At the MACE-MPA-0 (machine-learned potential) level, GePd₂Pt₂Si [No. 187] shows a formation energy of -0.39 eV atom⁻¹.
At the PBE+D3(BJ) level, InP [No. 129] shows a formation energy of 0.13 eV atom⁻¹. Measurements on InP (F-43m) find a formation enthalpy of -88.7 kJ/mol (298 K).
According to TPSS, AgCu₄In [No. 187] (remark: doubtful: it includes the strain energy of another functional's geometry) has a formation energy of 0.13 eV atom⁻¹.
According to DFT (PBE), Cd₄SeTe₃ [No. 221] has a formation energy of -0.40 eV atom⁻¹.